Relaxed structures from a DFT study of ScCl3 adsorbed on Al/Sc-terminated Al3Sc(111) precovered with 3.4 CH3CH(CH2)CH3 per nm²

They can include metastable forms and reference structures, such as a clean host or a free molecule. Learned potentials proposed many of the starting structures, and made any amorphous part.

A slab (Al48C16Cl3H36Sc17), relaxed in rev-vdW-DF2 with the first 32 atoms held:
120
Lattice="11.5808 0 0 -5.7904 10.0292 0 0 0 27.5" pbc="T T F"
Sc 0 0 6
Al 2.895 0 6
Sc 5.79 0 6
Al 8.686 0 6
Al -1.448 2.507 6
Al 1.448 2.507 6
Al 4.343 2.507 6
Al 7.238 2.507 6
Sc -2.895 5.015 6
Al 0 5.015 6
Sc 2.895 5.015 6
Al 5.79 5.015 6
Al -4.343 7.522 6
Al -1.448 7.522 6
Al 1.448 7.522 6
Al 4.343 7.522 6
Al 1.448 0.836 8.364
Al 4.343 0.836 8.364
Al 7.238 0.836 8.364
Al 10.133 0.836 8.364
Sc 0 3.343 8.364
Al 2.895 3.343 8.364
Sc 5.79 3.343 8.364
Al 8.686 3.343 8.364
Al -1.448 5.85 8.364
Al 1.448 5.85 8.364
Al 4.343 5.85 8.364
Al 7.238 5.85 8.364
Sc -2.895 8.358 8.364
Al 0 8.358 8.364
Sc 2.895 8.358 8.364
Al 5.79 8.358 8.364
Sc 2.894 1.663 10.743
Al 5.801 1.672 10.743
Sc 8.709 1.686 10.717
Al 1.442 4.203 10.746
Al 4.338 4.161 10.718
Al 7.235 4.167 10.732
Al -2.894 6.69 10.731
Al 2.885 6.682 10.748
Sc 5.766 6.701 10.729
Al -1.45 9.173 10.736
Al -0.01 1.679 10.808
Al -1.437 4.208 10.768
Sc 0.014 6.711 10.763
Al -4.334 9.221 10.803
Al 1.471 9.172 10.759
Al 4.366 9.196 10.813
Al 5.728 4.985 12.908
Al 4.418 2.401 13.026
Al 1.371 2.6 12.968
Al -4.274 7.551 12.951
Al 2.877 9.958 12.969
Al 7.242 2.447 13.072
Al -0.046 4.992 13.148
Al -1.56 7.511 13.088
Sc 0.039 9.94 13.151
Sc 0.015 0.002 13.345
Al -1.429 2.54 13.326
Sc 2.957 4.928 13.252
Sc 8.558 4.998 13.27
Al 1.465 7.463 13.418
Al -2.867 9.968 13.355
Al 4.289 7.558 13.452
C 2.211 0.511 15.217
H 2.501 1.579 15.218
C 0.837 8.399 15.212
H 5.989 8.918 15.249
H 0.527 9.48 15.242
C 10.109 1.795 15.262
Sc 5.795 3.535 15.349
C 5.172 8.161 15.269
H 9.053 1.477 15.361
H 1.132 0.541 15.479
H 10.69 0.888 15.529
H 0.219 5.621 15.534
H 5.759 7.248 15.495
H 1.855 8.479 15.624
Cl 3.445 4.222 15.719
Cl 7.678 5.114 15.735
H -3.198 7.802 15.718
H 0.938 3.161 15.775
H -1.456 3.869 15.897
H -1.095 7.758 15.873
H -1.753 9.849 16.082
H 3.011 6.729 16.237
C -0.061 7.683 16.245
H 3.488 9.204 16.16
C -1.161 2.891 16.319
C -2.818 9.854 16.38
C 0.216 6.203 16.471
C 4.269 8.491 16.485
C -3.265 8.419 16.627
C 0.318 2.953 16.66
Cl 6.124 1.813 16.879
H 1.182 6.031 16.964
C 3.611 7.225 17.007
H -4.305 8.388 16.966
H 0.653 2.002 17.091
H -0.572 5.779 17.114
H 4.383 6.509 17.335
H 8.529 2.648 17.404
H 0.525 3.736 17.403
H -2.659 7.94 17.409
H 5.596 10.024 17.365
H 3.146 1.688 17.532
C 9.606 2.693 17.602
C 0.027 8.387 17.609
H -0.257 9.443 17.557
C 2.877 0.633 17.682
C 5.001 9.15 17.661
H 2.966 7.438 17.873
H 1.059 8.346 17.989
H 1.859 0.589 18.1
H 9.896 1.761 18.111
H 5.671 8.433 18.161
H -1.788 3.526 18.299
H -0.616 7.885 18.349
H 3.559 0.216 18.439
H 4.265 9.486 18.409

A slab (Al48C16Cl3H36Sc17), relaxed in rev-vdW-DF2 with the first 32 atoms held:
120
Lattice="11.5808 0 0 -5.7904 10.0292 0 0 0 27.5" pbc="T T F"
Sc 0 0 6
Al 2.895 0 6
Sc 5.79 0 6
Al 8.686 0 6
Al -1.448 2.507 6
Al 1.448 2.507 6
Al 4.343 2.507 6
Al 7.238 2.507 6
Sc -2.895 5.015 6
Al 0 5.015 6
Sc 2.895 5.015 6
Al 5.79 5.015 6
Al -4.343 7.522 6
Al -1.448 7.522 6
Al 1.448 7.522 6
Al 4.343 7.522 6
Al 1.448 0.836 8.364
Al 4.343 0.836 8.364
Al 7.238 0.836 8.364
Al 10.133 0.836 8.364
Sc 0 3.343 8.364
Al 2.895 3.343 8.364
Sc 5.79 3.343 8.364
Al 8.686 3.343 8.364
Al -1.448 5.85 8.364
Al 1.448 5.85 8.364
Al 4.343 5.85 8.364
Al 7.238 5.85 8.364
Sc -2.895 8.358 8.364
Al 0 8.358 8.364
Sc 2.895 8.358 8.364
Al 5.79 8.358 8.364
Al 5.804 1.674 10.747
Sc 8.711 1.69 10.725
Al 1.448 4.211 10.743
Al 4.348 4.162 10.735
Al 7.228 4.167 10.735
Al -2.91 6.701 10.74
Sc 5.761 6.702 10.722
Al -1.452 9.179 10.729
Al 1.452 9.177 10.722
Al -0.005 1.683 10.781
Sc 2.902 1.669 10.764
Al -1.434 4.207 10.758
Sc 0 6.71 10.769
Al 2.881 6.685 10.768
Al -4.316 9.207 10.815
Al 4.39 9.211 10.764
Al 1.355 2.595 12.943
Al 5.749 5.001 12.945
Al 2.887 9.902 12.903
Al -4.32 7.54 13.015
Al 4.459 2.393 13.06
Al 7.244 2.442 13.089
Al -1.574 7.524 13.085
Sc 0.053 9.925 13.127
Al -0.049 4.983 13.151
Sc 8.593 4.985 13.239
Sc 0.044 0.038 13.273
Sc 2.941 4.902 13.257
Al -1.423 2.541 13.363
Al 1.449 7.443 13.418
Al -2.853 9.974 13.367
Al 4.306 7.499 13.524
C 2.1 0.429 15.198
H 9.085 1.104 15.183
H 2.256 1.521 15.249
C 10.121 1.505 15.173
C 0.884 8.419 15.224
H 0.593 9.506 15.229
H 10.749 0.592 15.289
H 1.022 0.295 15.437
Sc 5.899 3.654 15.414
C 4.543 8.095 15.521
Cl 3.328 3.962 15.609
H 0.325 5.667 15.602
H 1.904 8.481 15.647
H 3.81 8.91 15.629
Cl 8.163 4.879 15.699
H 5.692 5.816 15.677
H 5.531 8.549 15.721
H 0.361 3.543 15.79
H -3.468 7.765 15.812
H -1.055 7.736 15.875
H -1.848 9.744 16.062
C -0.019 7.722 16.263
H 3.355 6.501 16.357
C -2.906 9.812 16.372
C -1.276 2.285 16.498
H 9.55 3.083 16.498
C 0.344 6.268 16.524
C 4.266 7.059 16.628
C 0.097 2.922 16.657
C 5.42 6.075 16.727
C -3.428 8.419 16.697
H 0.877 2.163 16.771
Cl 6.297 1.983 16.99
H 1.352 6.171 16.959
H 6.322 6.534 17.15
H -4.447 8.506 17.108
H -0.374 5.817 17.226
H 5.17 5.193 17.344
H 3.191 1.671 17.452
H -2.811 7.919 17.459
H -0.237 9.536 17.493
C 2.837 0.648 17.639
H 9.002 0.927 17.617
H 0.128 3.56 17.553
C 0.02 8.476 17.599
H 10.745 0.552 17.749
C 10.007 1.37 17.69
H 3.217 8.454 17.949
H 1.81 0.7 18.037
C 4.03 7.716 17.993
H 1.034 8.425 18.028
H -0.667 8.017 18.328
H 4.936 8.238 18.342
H 3.474 0.21 18.422
H 10.058 1.935 18.635
H 3.765 6.959 18.749

A slab (Al48C16Cl3H36Sc17), relaxed in rev-vdW-DF2 with the first 32 atoms held:
120
Lattice="11.5808 0 0 -5.7904 10.0292 0 0 0 27.5" pbc="T T F"
Sc 0 0 6
Al 2.895 0 6
Sc 5.79 0 6
Al 8.686 0 6
Al -1.448 2.507 6
Al 1.448 2.507 6
Al 4.343 2.507 6
Al 7.238 2.507 6
Sc -2.895 5.015 6
Al 0 5.015 6
Sc 2.895 5.015 6
Al 5.79 5.015 6
Al -4.343 7.522 6
Al -1.448 7.522 6
Al 1.448 7.522 6
Al 4.343 7.522 6
Al 1.448 0.836 8.364
Al 4.343 0.836 8.364
Al 7.238 0.836 8.364
Al 10.133 0.836 8.364
Sc 0 3.343 8.364
Al 2.895 3.343 8.364
Sc 5.79 3.343 8.364
Al 8.686 3.343 8.364
Al -1.448 5.85 8.364
Al 1.448 5.85 8.364
Al 4.343 5.85 8.364
Al 7.238 5.85 8.364
Sc -2.895 8.358 8.364
Al 0 8.358 8.364
Sc 2.895 8.358 8.364
Al 5.79 8.358 8.364
Sc 2.912 1.639 10.722
Al 5.778 1.671 10.739
Sc 8.707 1.688 10.729
Al -1.458 4.18 10.735
Al 7.213 4.195 10.712
Sc 0.018 6.636 10.733
Al -2.868 6.669 10.729
Al 2.879 6.701 10.73
Sc 5.786 6.714 10.749
Al -4.372 9.212 10.742
Al 1.402 9.192 10.738
Al -0.001 1.655 10.82
Al 1.408 4.137 10.803
Al 4.345 4.179 10.75
Al 4.316 9.17 10.788
Al -1.481 9.156 10.87
Al 7.227 2.578 12.897
Al 2.824 9.957 12.945
Al -4.219 7.589 12.982
Al 1.443 2.43 13.062
Al 4.34 2.618 13.069
Sc 2.813 5.035 13.132
Al 5.682 5.06 13.069
Al -1.433 7.464 13.114
Al 1.472 7.633 13.093
Sc 8.596 5.005 13.212
Sc 5.753 0.11 13.35
Sc 5.683 10.002 13.268
Al -1.403 2.555 13.379
Al -0.026 4.999 13.388
Al 4.259 7.521 13.36
Al -2.977 10 13.396
C 10.171 1.597 15.224
H 2.259 4.657 15.181
C 1.198 5.037 15.156
H 6.033 7.21 15.162
C 5.226 7.97 15.171
C 3.568 0.157 15.312
H 9.121 1.281 15.317
H 10.74 0.65 15.367
Sc 6.123 3.356 15.391
H 5.766 8.918 15.408
H 3.753 1.235 15.468
H -1.258 9.678 15.509
H 0.679 4.158 15.568
H -0.776 7.064 15.559
Cl 6.68 0.964 15.693
Cl 8.05 4.86 15.742
H -3.353 7.667 15.69
H 1.69 7.021 15.831
H 2.702 8.988 15.76
H -1.087 3.556 16.126
H 3.774 6.7 16.099
H 1.589 0.02 16.163
H 1.117 2.213 16.197
C 1.109 6.162 16.206
C -1.049 2.499 16.445
C 4.304 7.631 16.371
C -3.182 9.722 16.433
C -0.304 6.648 16.463
C -3.197 8.216 16.631
C 3.288 8.726 16.653
H -0.956 5.838 16.832
C 0.341 2.18 16.979
H 3.798 9.636 16.994
Cl 4.635 3.744 17.131
H -2.245 7.885 17.055
H -0.284 7.443 17.225
H 8.493 2.509 17.279
H -3.985 7.919 17.332
H 0.342 1.165 17.408
H 2.585 8.43 17.447
H 2.717 5.316 17.455
C 1.7 5.713 17.549
H 5.848 6.546 17.492
C 9.531 2.361 17.602
C 5.099 7.335 17.647
H 2.973 1.465 17.682
C 2.995 0.37 17.754
H 0.638 2.872 17.78
H 4.02 0.078 18.037
H 1.072 4.923 17.991
H 5.609 8.245 18.004
H 9.598 1.369 18.073
H 1.716 6.551 18.264
H 9.748 3.114 18.377
H 4.42 6.998 18.445
H 2.32 0.057 18.568

A slab (Al48C16Cl3H36Sc17), relaxed in rev-vdW-DF2 with the first 32 atoms held:
120
Lattice="11.5808 0 0 -5.7904 10.0292 0 0 0 27.5" pbc="T T F"
Sc 0 0 6
Al 2.895 0 6
Sc 5.79 0 6
Al 8.686 0 6
Al -1.448 2.507 6
Al 1.448 2.507 6
Al 4.343 2.507 6
Al 7.238 2.507 6
Sc -2.895 5.015 6
Al 0 5.015 6
Sc 2.895 5.015 6
Al 5.79 5.015 6
Al -4.343 7.522 6
Al -1.448 7.522 6
Al 1.448 7.522 6
Al 4.343 7.522 6
Al 1.448 0.836 8.364
Al 4.343 0.836 8.364
Al 7.238 0.836 8.364
Al 10.133 0.836 8.364
Sc 0 3.343 8.364
Al 2.895 3.343 8.364
Sc 5.79 3.343 8.364
Al 8.686 3.343 8.364
Al -1.448 5.85 8.364
Al 1.448 5.85 8.364
Al 4.343 5.85 8.364
Al 7.238 5.85 8.364
Sc -2.895 8.358 8.364
Al 0 8.358 8.364
Sc 2.895 8.358 8.364
Al 5.79 8.358 8.364
Sc 2.881 1.649 10.746
Al 0.008 1.661 10.728
Al 5.792 1.668 10.739
Sc 8.701 1.71 10.728
Al 4.339 4.178 10.706
Al 7.234 4.18 10.745
Al -2.854 6.638 10.738
Sc 0.045 6.704 10.721
Al 2.901 6.675 10.737
Sc 5.788 6.732 10.742
Al -4.349 9.2 10.691
Al 1.44 4.181 10.782
Al -1.49 9.158 10.829
Al 1.443 9.19 10.815
Al 4.296 9.189 10.769
Al -1.405 4.173 10.875
Al 5.739 5.025 12.905
Al 8.685 0.02 13.025
Al 4.39 2.52 12.964
Al -4.2 7.583 12.952
Al 7.128 2.438 13.065
Al 1.351 2.456 13.084
Al -1.521 7.396 13.071
Sc 5.757 9.944 13.083
Al 0.044 5.016 13.153
Sc -0.046 9.954 13.249
Sc 2.959 4.953 13.261
Al -1.372 2.483 13.381
Sc 8.603 4.9 13.376
Al 1.47 7.513 13.398
Al 4.292 7.547 13.354
Al -2.942 9.992 13.368
C 5.237 8.261 15.119
H 3.574 1.599 15.226
C 0.909 8.491 15.204
H 5.783 9.237 15.2
C 3.542 0.493 15.258
C 9.551 2.982 15.282
H 8.532 3.398 15.334
H 6.029 7.514 15.274
H 0.621 9.576 15.259
Sc 5.671 3.634 15.376
H 1.956 8.58 15.526
H 4.548 0.188 15.602
H 9.36 1.937 15.588
Cl 7.343 5.465 15.647
H 0.808 3.075 15.662
Cl 3.456 4.588 15.802
H 0.9 5.752 15.848
H -3.322 8.039 15.784
H 9.098 0.086 15.918
H 1.516 0.384 15.96
H -1.038 4.729 16.046
H -0.878 7.543 15.995
H 3.399 7.589 16.047
C 0.154 7.757 16.332
C 4.272 8.197 16.34
C 2.517 0.116 16.356
C -1.187 3.678 16.361
C 0.179 3.031 16.565
C 0.82 6.438 16.703
C -3.27 8.661 16.69
C 3.805 9.589 16.748
H 0.058 1.97 16.837
Cl 6.339 2.129 17.029
H 10.462 0.167 17.058
H 1.838 6.612 17.087
H -2.36 8.386 17.236
H 5.316 6.519 17.304
H -4.122 8.396 17.329
H 2.718 2.031 17.405
H 0.732 3.522 17.379
H -0.333 9.612 17.429
H 0.251 5.933 17.498
C 2.735 0.953 17.624
H 8.673 4.181 17.637
C 4.872 7.489 17.562
C 0.102 8.62 17.601
H 3.099 9.559 17.591
C -1.929 3.691 17.707
H 5.646 8.107 18.04
H 1.12 8.777 17.989
H 3.706 0.722 18.086
H 9.483 2.661 18.061
H 4.085 7.311 18.312
H 1.947 0.741 18.366
H -0.478 8.116 18.391
H -1.331 4.216 18.47

A slab (Al48C16Cl3H36Sc17), relaxed in rev-vdW-DF2 with the first 32 atoms held:
120
Lattice="11.5808 0 0 -5.7904 10.0292 0 0 0 27.5" pbc="T T F"
Sc 0 0 6
Al 2.895 0 6
Sc 5.79 0 6
Al 8.686 0 6
Al -1.448 2.507 6
Al 1.448 2.507 6
Al 4.343 2.507 6
Al 7.238 2.507 6
Sc -2.895 5.015 6
Al 0 5.015 6
Sc 2.895 5.015 6
Al 5.79 5.015 6
Al -4.343 7.522 6
Al -1.448 7.522 6
Al 1.448 7.522 6
Al 4.343 7.522 6
Al 1.448 0.836 8.364
Al 4.343 0.836 8.364
Al 7.238 0.836 8.364
Al 10.133 0.836 8.364
Sc 0 3.343 8.364
Al 2.895 3.343 8.364
Sc 5.79 3.343 8.364
Al 8.686 3.343 8.364
Al -1.448 5.85 8.364
Al 1.448 5.85 8.364
Al 4.343 5.85 8.364
Al 7.238 5.85 8.364
Sc -2.895 8.358 8.364
Al 0 8.358 8.364
Sc 2.895 8.358 8.364
Al 5.79 8.358 8.364
Al -0.026 1.652 10.718
Al 5.764 1.656 10.72
Al -1.451 4.199 10.729
Al 4.337 4.199 10.732
Al -2.924 6.667 10.709
Al 2.866 6.664 10.709
Sc 5.769 6.723 10.75
Al -4.351 9.217 10.733
Al 1.438 9.216 10.732
Sc 2.879 1.711 10.756
Sc 8.671 1.71 10.755
Al 1.369 4.146 10.808
Al 7.158 4.145 10.806
Sc -0.023 6.725 10.751
Al -1.522 9.165 10.804
Al 4.267 9.161 10.808
Al 1.606 7.472 13.047
Al -1.275 2.471 13.069
Al 4.51 2.47 13.08
Sc 2.869 4.905 13.1
Sc 8.662 4.909 13.089
Al -0.093 5.022 13.131
Al 5.695 5.022 13.133
Al -4.188 7.472 13.05
Sc -0.027 9.922 13.107
Sc 5.76 9.919 13.111
Al -2.988 10.022 13.115
Al 2.801 10.024 13.121
Al 1.447 2.421 13.396
Al 7.235 2.432 13.377
Al -1.453 7.444 13.375
Al 4.333 7.439 13.376
C 7.865 3.461 15.129
C 2.047 3.447 15.156
H 2.583 4.434 15.168
H 8.394 4.453 15.152
C -0.715 8.341 15.161
C 5.028 8.338 15.16
H 0.076 9.14 15.159
H 5.696 9.244 15.177
H 9.27 1.833 15.519
H 5.708 7.54 15.527
H 3.498 1.881 15.603
H 1.064 3.71 15.59
H 6.887 3.713 15.581
H -0.137 7.478 15.555
H 2.757 6.795 15.843
H -3.178 7.165 15.751
H 3.181 9.261 15.824
H -2.365 9.583 15.799
C 8.632 2.531 16.105
H 1.219 1.037 16.221
H 6.987 1.121 16.227
C 2.8 2.541 16.163
C 3.954 8.586 16.246
C -1.738 8.779 16.23
H -1.292 3.914 16.447
H 4.394 3.972 16.591
C -2.693 7.648 16.617
C 3.269 7.291 16.685
C 1.809 1.655 16.918
C 7.636 1.696 16.907
C 9.56 3.322 17.029
C 3.647 3.37 17.133
H 4.006 6.583 17.099
H -2.118 6.84 17.131
H 5.335 0.197 17.241
H 10.797 0.229 17.192
H -3.526 8.087 17.214
H 1.105 2.275 17.498
H 6.995 2.349 17.521
H 2.517 7.492 17.465
C -1.038 9.327 17.48
C 4.583 9.278 17.46
H 2.319 0.986 17.627
H 8.145 0.987 17.576
H -1.458 2.655 17.701
H 8.977 4.01 17.659
H 3.012 4.06 17.715
H 4.184 2.724 17.846
H -0.345 8.577 17.898
H 5.394 8.661 17.881
H 3.845 9.431 18.263
H -1.759 9.602 18.267
Cl 6.558 5.496 18.402
Sc -3.313 6.887 19.069
Cl -1.368 5.926 19.812
Cl -3.991 8.828 20.081

A slab (Al48C16Cl3H36Sc17, net moment 0.1 μB), relaxed in rev-vdW-DF2 with the first 32 atoms held:
120
Lattice="11.5808 0 0 -5.7904 10.0292 0 0 0 30" pbc="T T F"
Sc 0 0 6
Al 2.895 0 6
Sc 5.79 0 6
Al 8.686 0 6
Al -1.448 2.507 6
Al 1.448 2.507 6
Al 4.343 2.507 6
Al 7.238 2.507 6
Sc -2.895 5.015 6
Al 0 5.015 6
Sc 2.895 5.015 6
Al 5.79 5.015 6
Al -4.343 7.522 6
Al -1.448 7.522 6
Al 1.448 7.522 6
Al 4.343 7.522 6
Al 1.448 0.836 8.364
Al 4.343 0.836 8.364
Al 7.238 0.836 8.364
Al 10.133 0.836 8.364
Sc 0 3.343 8.364
Al 2.895 3.343 8.364
Sc 5.79 3.343 8.364
Al 8.686 3.343 8.364
Al -1.448 5.85 8.364
Al 1.448 5.85 8.364
Al 4.343 5.85 8.364
Al 7.238 5.85 8.364
Sc -2.895 8.358 8.364
Al 0 8.358 8.364
Sc 2.895 8.358 8.364
Al 5.79 8.358 8.364
Al -0.027 1.656 10.725
Al 5.763 1.655 10.725
Al -1.451 4.2 10.737
Al 4.339 4.2 10.736
Al -2.924 6.667 10.716
Al 2.866 6.668 10.716
Al -4.35 9.217 10.738
Al 1.441 9.217 10.739
Sc 2.879 1.71 10.758
Sc 8.67 1.711 10.758
Al 1.37 4.148 10.808
Al 7.161 4.148 10.808
Sc -0.021 6.723 10.75
Sc 5.769 6.724 10.75
Al -1.522 9.164 10.807
Al 4.268 9.164 10.807
Al -1.284 2.472 13.084
Al 4.506 2.472 13.081
Sc 2.871 4.911 13.1
Sc 8.66 4.91 13.101
Al -0.092 5.026 13.131
Al 5.697 5.027 13.128
Al -4.191 7.474 13.061
Al 1.601 7.474 13.064
Sc -0.032 9.927 13.109
Sc 5.759 9.929 13.109
Al -2.988 10.021 13.125
Al 2.802 10.022 13.127
Al 1.442 2.426 13.392
Al 7.229 2.426 13.385
Al -1.459 7.445 13.381
Al 4.333 7.445 13.386
C 2.042 3.428 15.161
C 7.809 3.432 15.157
H 2.636 4.381 15.172
H 8.408 4.381 15.174
C -0.753 8.331 15.168
C 5.045 8.332 15.17
H -0.148 9.279 15.185
H 5.65 9.28 15.184
H -0.013 7.578 15.513
H 5.785 7.58 15.518
H 3.427 1.805 15.617
H 9.192 1.812 15.62
H 1.071 3.74 15.589
H 6.837 3.749 15.58
H -2.897 6.636 15.865
H 2.928 6.626 15.885
H -2.646 9.12 15.877
H 3.148 9.118 15.873
H 6.839 1.068 16.138
H 1.077 1.081 16.172
C 2.746 2.484 16.172
C 8.499 2.483 16.17
C -1.821 8.497 16.275
C 3.978 8.505 16.277
H 4.388 3.845 16.653
H -1.464 3.855 16.686
C -2.406 7.152 16.706
C 3.404 7.16 16.723
C 1.707 1.626 16.893
C 7.454 1.615 16.871
H -1.614 6.489 17.092
H 4.197 6.513 17.134
H 4.901 0.206 17.23
H 10.701 0.227 17.204
C 3.6 3.272 17.171
C 9.332 3.266 17.189
H 7.924 0.878 17.538
H 6.779 2.242 17.477
H 1.045 2.259 17.507
H -3.156 7.283 17.502
H 2.642 7.301 17.506
C -1.224 9.219 17.489
C 4.574 9.246 17.48
H 2.182 0.887 17.555
H 2.978 3.989 17.733
H 8.693 3.962 17.758
H 4.087 2.604 17.899
H 9.82 2.587 17.906
H -0.353 8.666 17.877
H 5.442 8.695 17.88
H -1.959 9.297 18.305
H 3.836 9.342 18.292
Cl 6.543 5.628 19.67
Sc 6.496 4.754 21.803
Cl 5.871 2.562 22.003
Cl 7.119 6.015 23.606

A slab (Al48C16Cl3H36Sc17, net moment 0.1 μB), relaxed in rev-vdW-DF2 with the first 32 atoms held:
120
Lattice="11.5808 0 0 -5.7904 10.0292 0 0 0 30" pbc="T T F"
Sc 0 0 6
Al 2.895 0 6
Sc 5.79 0 6
Al 8.686 0 6
Al -1.448 2.507 6
Al 1.448 2.507 6
Al 4.343 2.507 6
Al 7.238 2.507 6
Sc -2.895 5.015 6
Al 0 5.015 6
Sc 2.895 5.015 6
Al 5.79 5.015 6
Al -4.343 7.522 6
Al -1.448 7.522 6
Al 1.448 7.522 6
Al 4.343 7.522 6
Al 1.448 0.836 8.364
Al 4.343 0.836 8.364
Al 7.238 0.836 8.364
Al 10.133 0.836 8.364
Sc 0 3.343 8.364
Al 2.895 3.343 8.364
Sc 5.79 3.343 8.364
Al 8.686 3.343 8.364
Al -1.448 5.85 8.364
Al 1.448 5.85 8.364
Al 4.343 5.85 8.364
Al 7.238 5.85 8.364
Sc -2.895 8.358 8.364
Al 0 8.358 8.364
Sc 2.895 8.358 8.364
Al 5.79 8.358 8.364
Al -0.027 1.656 10.722
Al 5.764 1.655 10.721
Al -1.452 4.202 10.735
Al 4.339 4.201 10.733
Al -2.923 6.666 10.713
Sc -0.019 6.725 10.749
Al 2.867 6.667 10.712
Al -4.351 9.219 10.735
Al 1.44 9.219 10.736
Sc 2.88 1.711 10.755
Sc 8.67 1.711 10.758
Al 1.369 4.148 10.808
Al 7.159 4.148 10.809
Sc 5.771 6.725 10.75
Al -1.524 9.163 10.808
Al 4.266 9.164 10.808
Al -1.283 2.477 13.081
Al 4.508 2.475 13.075
Sc 2.868 4.911 13.096
Sc 8.659 4.913 13.101
Al -0.097 5.032 13.126
Al 5.694 5.029 13.125
Al -4.187 7.479 13.057
Al 1.603 7.477 13.057
Sc -0.033 9.926 13.108
Sc 5.757 9.928 13.105
Al -2.989 10.026 13.119
Al 2.801 10.026 13.121
Al 1.442 2.43 13.375
Al 7.23 2.43 13.389
Al 4.331 7.45 13.372
Al -1.458 7.452 13.371
C 2.046 3.448 15.14
C 5.056 8.349 15.148
C -0.733 8.36 15.147
C 7.823 3.449 15.155
H 2.615 4.417 15.158
H 8.383 4.423 15.169
H -0.098 9.291 15.164
H 5.677 9.288 15.164
H -0.017 7.589 15.504
H 5.783 7.585 15.497
H 3.448 1.835 15.594
H 9.245 1.862 15.619
H 1.067 3.736 15.569
H 6.84 3.732 15.581
H -2.611 9.199 15.839
H -2.883 6.708 15.889
H 2.928 6.668 15.899
H 3.17 9.16 15.859
C 2.767 2.517 16.149
H 1.138 1.068 16.187
H 6.93 1.061 16.186
C 8.546 2.527 16.171
C 3.998 8.542 16.261
C -1.795 8.571 16.252
H -1.44 3.941 16.646
H 4.406 3.893 16.587
C 3.414 7.209 16.728
C -2.404 7.251 16.721
C 7.531 1.648 16.901
C 1.746 1.658 16.893
C 3.629 3.323 17.126
H 4.206 6.558 17.137
H 4.955 0.293 17.154
H 10.732 0.272 17.16
C 9.377 3.34 17.169
H -1.629 6.593 17.151
C -1.178 9.316 17.443
C 4.617 9.289 17.449
H 1.059 2.293 17.48
H 6.839 2.27 17.496
H -3.17 7.426 17.495
H 2.661 7.365 17.517
H 8.025 0.948 17.59
H 2.237 0.957 17.586
H 3.012 4.042 17.691
H 8.734 4.027 17.747
H 5.501 8.746 17.827
H -0.306 8.763 17.833
H 4.131 2.665 17.853
H 9.89 2.683 17.89
H -1.901 9.423 18.268
H 3.901 9.381 18.281
Cl 7.361 3.002 20.705
Sc 8.031 2.143 22.73
Cl 1.704 10.002 23.225
Cl 9.537 3.293 24.01

A slab (Al48C16H36Sc16), relaxed in rev-vdW-DF2 with the first 32 atoms held:
116
Lattice="11.5808 0 0 -5.7904 10.0292 0 0 0 27.5" pbc="T T F"
Sc 0 0 6
Al 2.895 0 6
Sc 5.79 0 6
Al 8.686 0 6
Al -1.448 2.507 6
Al 1.448 2.507 6
Al 4.343 2.507 6
Al 7.238 2.507 6
Sc -2.895 5.015 6
Al 0 5.015 6
Sc 2.895 5.015 6
Al 5.79 5.015 6
Al -4.343 7.522 6
Al -1.448 7.522 6
Al 1.448 7.522 6
Al 4.343 7.522 6
Al 1.448 0.836 8.364
Al 4.343 0.836 8.364
Al 7.238 0.836 8.364
Al 10.133 0.836 8.364
Sc 0 3.343 8.364
Al 2.895 3.343 8.364
Sc 5.79 3.343 8.364
Al 8.686 3.343 8.364
Al -1.448 5.85 8.364
Al 1.448 5.85 8.364
Al 4.343 5.85 8.364
Al 7.238 5.85 8.364
Sc -2.895 8.358 8.364
Al 0 8.358 8.364
Sc 2.895 8.358 8.364
Al 5.79 8.358 8.364
Sc 8.707 1.722 10.737
Al 4.376 4.147 10.748
Al -1.409 4.195 10.746
Al 1.43 4.186 10.716
Al 7.201 4.167 10.742
Al -2.893 6.698 10.713
Al 2.895 6.689 10.699
Sc 5.763 6.681 10.738
Al -1.449 9.191 10.727
Al 0.006 1.649 10.785
Sc 2.895 1.665 10.755
Al 5.788 1.692 10.772
Sc 0.026 6.724 10.774
Al -4.311 9.184 10.816
Al 1.487 9.197 10.759
Al 4.363 9.198 10.801
Al 1.38 2.618 13.027
Sc 2.889 5.013 12.999
Sc 8.672 4.977 13.038
Al -4.257 7.414 13.016
Al 2.895 10.019 12.974
Al -1.559 7.524 13.106
Sc 0.018 9.965 13.101
Al 4.367 2.496 13.233
Al 7.165 2.511 13.158
Al -0.014 5.005 13.157
Al 5.761 4.96 13.197
Al 4.301 7.479 13.32
Sc 5.822 9.937 13.266
Al -2.87 9.988 13.345
Al 1.486 7.519 13.414
Al -1.431 2.506 13.463
C 5.047 8.314 15.122
C 1.996 0.496 15.166
H 2.14 1.596 15.16
C 0.916 8.559 15.201
H 4.761 9.39 15.224
H 0.484 9.6 15.179
H -2.208 5.058 15.259
H 6.131 8.249 15.316
H 0.926 0.374 15.442
C 9.951 2.177 15.502
H 8.947 1.727 15.639
H 1.938 8.767 15.566
H 10.674 1.406 15.826
H 0.74 5.788 15.791
H 5.129 5.605 15.859
H 3.326 7.309 15.979
H -0.9 7.701 15.989
H -3.292 7.867 15.956
H -1.903 9.991 16.044
H 8.067 4.077 16.056
C -2.495 4.483 16.17
H -0.461 3.806 16.284
C 4.34 7.596 16.306
C 0.146 7.833 16.325
C -1.47 3.38 16.443
C -2.963 9.997 16.364
C 5.06 6.307 16.707
C 0.704 6.451 16.671
C -3.34 8.582 16.794
H -2.515 5.237 16.974
H 1.726 6.525 17.076
H 6.085 6.513 17.056
H -4.363 8.567 17.199
H 3.626 9.441 17.247
H 3.054 1.943 17.275
H 0.078 5.966 17.437
H -0.249 9.707 17.409
C 2.707 0.934 17.549
H 4.518 5.799 17.52
C 4.194 8.535 17.511
H -2.67 8.221 17.589
C 0.151 8.699 17.595
H 1.656 1.014 17.875
C -1.562 2.929 17.908
H 5.179 8.857 17.885
H 1.183 8.815 17.966
H -0.819 2.147 18.127
H 9.02 2.513 18.122
H 3.671 8.032 18.34
H 3.302 0.588 18.41
H -0.441 8.236 18.401
H -1.388 3.768 18.601
